Calculated properties

DFT (r2SCAN) predicts that the (1 1 0) surface plane of monoclinic K2Zn3O4 (C2/c, No. 15) has an ionization potential (IP) of 3.1 eV. DFT (r2SCAN) predicts that the (0 0 1) surface plane of tetragonal HoAgTe2 (P-42_1m, No. 113) (remark: 4f levels left out) has an ionization potential (IP) of 5.3 eV.